Calculated properties

- FrNb3O6 in R-3: hybrid DFT (HSE06) calculated minimum vertical gap between the valence and conduction bands 0.92 eV
- Ca10As2S7 in C2/m: hybrid DFT (HSE06) calculated energy gap 0.8 eV
- Mg4W13Ru12 in I-43m, no. 217, (100) facet: DFT (r2SCAN) electron work function 4.4 eV
- LiAsO3 in R3c, (11-20) surface: DFT (r2SCAN) E_surf 0.8 J m⁻²